DFT results

1. near-interface Si vacancy in SiO₂/Si(111), 0.9 Å from interface 1 into the Si, bonds to 1 O and 3 Si: r2SCAN (remark: one site in one model; one charge is only metastable; includes a wider rearrangement of the stack; the carrier is trapped on other atoms nearby; its rebonding leaves an atom further out short of a bond; the same calculation in HSE06 missed its lab check) energy of the -1/-2 charge transition level above the valence-band maximum of silicon 1.33 eV
2. Si dangling bond (backed by two Si and one O) with added O near the interface of HfO2/SiO2 on Si(001), distance from interface 4 0.5 Å, within Si, underside (001) face adjoining SiO₂: TASK (remark: one site in one model; one charge is only metastable; a lower structure may be missing; the passivant also bonds to other atoms; includes a wider rearrangement of the stack; the same calculation in HSE06 missed its lab check) energy of the 0/-1 charge transition level above the valence-band maximum of silicon -0.27 eV